Calculated properties

Within transition-state theory on HSE06-D3(BJ)//r²SCAN+rVV10, the etch step (*Ge)(*Si)(*SiH)GeH + HF(g) → (*Ge)(*SiH)GeHF + *SiH (HF breaking the Ge-Si back bond) on Si0.5Ge0.5(100)-(2×1), with one H on each dimer atom (at the Ge that starts bonded to H at 1.54, Si at 2.40, Si at 2.46 and Ge at 2.44 Å, whose 2.40 Å bond breaks, 1.22 nm² cell) (remark: r2SCAN+rVV10 missed its lab check on barriers; one random arrangement of the alloy) is found to have a common logarithm of the rate in s⁻¹ per empty site for crossing the barrier from the gas at 1 Torr and 25 °C of -25.9, a common logarithm of the rate in s⁻¹ per empty site for crossing the barrier from the gas at 1 Torr and 250 °C of -13.4, a common logarithm of the rate in s⁻¹ per empty site for crossing the barrier from the gas at 1 Torr and 600 °C of -6.6, a log10(k/s⁻¹) for barrier crossing from the adsorbed state at 25 °C of -19.8 and a log10(k/s⁻¹) for barrier crossing from the adsorbed state at 250 °C of -6.2. the reaction Ir(CH2CHCH2)2* + O* → Ir(CH2CHCH2)* + CH2CH(CH2)O* on Ir(100) was studied in r²SCAN+rVV10//rev-vdW-DF2 (remark: the same calculation in rev-vdW-DF2 missed its lab check; only an estimate, as no saddle converged), where its E<sub>act</sub> vs. separately adsorbed reactants equals 3.16 eV. Within PBEsol on HSE06 geometries, a Pt–Sn defect pair (Pt<sub>Si</sub>–Sn<sub>Si</sub>) in elemental silicon (Si) (charge -1, spin 1/2, about C1 symmetry, nucleus: Si with 1 Pt at 2.31 Å and 3 Si at 2.33 to 2.37 Å, 2.31 Å from the atom with the most spin) (remark: not a gapped ground state in this method; sensitive to the k-mesh) is found to have an atomic spin population (Voronoi partitioning) of 0.072 electrons. The (111) surface of cubic nickel (Ni) [#225] (unreconstructed) was studied in r²SCAN+rVV10 on rescaled PBEsol geometries (remark: not checked against measurements), where its work function φ equals 4.97 eV. In experiments on the (111) surface of Ni (Fm-3m), the work function is 5.22 eV (fcc, single crystal, (111) face, thermionic emission). Within ωB97M-V//r²SCAN+rVV10, the reaction O-Ni(iPr-amd)* + H2S → O-Ni(SH)* + HiPr-amd (co-reactant's ligand exchange; following O-H* + Ni(iPr-amd)2 → O-Ni(iPr-amd)* + HiPr-amd; the grafted Ni is bonded to one O and one OH of the surface; iPr-amd = N,N'-diisopropylacetamidinato) on low-cristobalite SiO<sub>2</sub>(101) with 4.9 single silanol groups per square nanometre (1.63 nm² cell) (remark: not checked against measurements; the reference surface isn't in its lowest form; the reference surface relaxed to a lower form) is found to have an adsorption energy of the reactant before it reacts (negative values mean binding) of -0.36 eV, a reaction energy after desorption of the gaseous product, relative to the separated reactants of 0.42 eV, a reaction energy ΔE, separated reactants → adsorbed products (before desorption) of -0.68 eV and an energy needed to release the adsorbed product into the gas phase of 1.09 eV. adsorbed ruthenocene on an adsorbate-free GaSb(110) surface (coverage 0.63 per nm², intact) was studied in HSE06-D3//r²SCAN+rVV10 (remark: the same calculation in r2SCAN+rVV10 missed its lab check), where its adsorbate binding energy E<sub>b</sub> (more negative = stronger binding) equals -0.85 eV. Within r2SCAN, a Si–Ti defect pair (Si<sub>N</sub>–Ti<sub>Si</sub>) in β-trisilicon tetranitride [#176] (in its lowest form at each charge) (remark: not checked against measurements) is found to have a min eig(P<sub>ij</sub>), elastic dipole tensor, q = +1, E<sub>F</sub> − E<sub>VBM</sub> = 0 (positive for expansion) of 16.5 eV, a middle of the three eigenvalues of the elastic dipole P, charge state q = +1, Fermi level pinned at the VBM, P > 0 for expansion of 24.8 eV and a most positive principal value of the elastic dipole tensor for charge state +1, Fermi level pinned at the VBM (positive for an expansive defect) of 44.0 eV. Within r²SCAN-D4/SMD//B3LYP-D4, aqueous HF attack breaking the Si-O bond at Si(CH<sub>3</sub>)<sub>2</sub>-O in the low-κ organosilicate ring model Si(CH<sub>3</sub>)<sub>2</sub>O(SiH<sub>2</sub>O)<sub>3</sub> (3 further explicit waters, etchant at 1 mol/L, associative path) (remark: this method missed its lab check) is found to have a maximum Gibbs energy rise from the reactants or any minimum to a later transition state at 25 °C of 92.2 kJ/mol and a log10(k<sub>Eyring</sub>/s⁻¹) per bond at 25 °C with 1 mol/L etchant of -3.4. Within PBEsol ΔSCF on r²SCAN+rVV10 geometries, a C atom (bonded to 2 H, N and C; C-N 1.46 Å, C-C 1.53 Å; one of 3 alike) of intact adsorbed Hf(NEtMe)4 on Ru(0001), with a quarter layer of O in hcp hollows (2×2) (coverage 0.57 per nm²) (remark: its lab check passed, but had no case like this; the hole is probably overscreened in this small cell; a charge-transfer final state, so the main line may lie higher) is found to have a C 1s binding energy (referenced to the Fermi level, calibrated to one measured line) of 286.07 eV. Within RPBE, V_O near the interface of m-HfO<sub>2</sub> (001) over amorphous SiO<sub>2</sub> (2.2 Å into the amorphous SiO2 from interface 1, total charge 0, reaction: among the atoms of Si-Si + NH3, a step that breaks Si-Si and N-H and forms Hf-O, Hf-N, Hf-O, Si-O and Si-H) (remark: one path at one site in one model; not checked against measurements) is found to have an initial-state energy relative to the isolated neutral site and gas-phase NH<sub>3</sub> of 0.49 eV and an energy change from the isolated neutral site and gaseous NH<sub>3</sub> to the final state of -1.16 eV. Within r²SCAN on HSE06 geometries, a Ti–vacancy defect pair (Ti<sub>Mg</sub>–v<sub>Mg</sub>) in magnesium monoxide (MgO) (charge -1, spin 1/2, about Cs symmetry, nucleus: O with 1 Ti at 1.95 Å and 4 Mg at 2.01 to 2.15 Å, 1.95 Å from the atom with the most spin) (remark: in a test radical the isotropic part was over 25% off the all-electron value) is found to have an isotropic hyperfine parameter a for ¹⁷O of 3.36 MHz and an anisotropic ¹⁷O hyperfine coupling constant b (A∥ = a + 2b) of -1.14 MHz. Within HSE06-D3(BJ)//r²SCAN+rVV10, the etch step (*Ge)(*GeH)2Ge• + PF5(g) → (*Ge)(*GeH)2GeF + PF4(g) (the dangling bond taking F from PF5) on Ge(110):H (1 H per top Ge) (1.36 nm² cell) (remark: not checked against measurements; a state is metallic, and so sensitive to the k-mesh; its electronic state is in doubt) is found to have a ΔE<sub>ads</sub> prior to reaction (< 0 when bound) of -0.05 eV. Within HSE06-D3(BJ)//r²SCAN+rVV10, the reaction Zr* + 4 F* + 3 SiCl4(g) → Zr vacancy + ZrFCl3(g) + 3 SiFCl3(g) at a top Zr atom (originally bonded to 6 F; already out on the surface, 6.4 Å from its lattice site) on fluorinated m-ZrO<sub>2</sub>(-111) with 18.0 F/nm² (in a rebuilt form of the surface, 1.33 nm² cell) (remark: r2SCAN+rVV10 missed its lab check on which materials etch; the surface has many rebuilt forms, and lower ones may exist; the surface is metastable, as it has a lower form) is found to have an energy change of the overall reaction per etched atom of 1.59 eV. an As vacancy near the interface of Al<sub>2</sub>O<sub>3</sub> on As-terminated GaAs(001) (9.4 Å into the GaAs from interface 1, the upper As-terminated (001) face of GaAs against Al2O3, at a site bonded to 4 Ga) was studied in HSE06 (remark: one site in one model), where its net spin moment of the cell at charge +1 equals 0.00 μ_B and its shortest Ga–Ga internuclear distance across the vacancy with defect charge q = +1 equals 2.92 Å. Within PBEsol on r²SCAN geometries, Sc diffusion by exchange with a vacancy in cubic tantalum(IV) carbide (TaC) [#225] (on Ta's site, paired with a vacancy of Ta) (remark: not checked against measurements) is found to have a solute–vacancy binding enthalpy at 0 K (positive when the pair is bound) of -0.10 eV. An O atom (bonded to 3 Ga; 2.75 Å from the defect) at an O vacancy holding one H (charge +1; as H on metal; the missing O was bonded to 3 Ga; nearest metals Ga at 1.7 Å, Ga at 1.9 Å, Ga at 2.8 Å, Ga at 2.9 Å and Ga at 3.2 Å) in a-Ga<sub>2</sub>O<sub>3</sub> was studied in r2SCAN (remark: such values missed their lab check; a learned potential made the glass), where its ¹⁷O quadrupole coupling constant (C_Q) equals 5.70 MHz and its electric field gradient asymmetry parameter equals 0.48.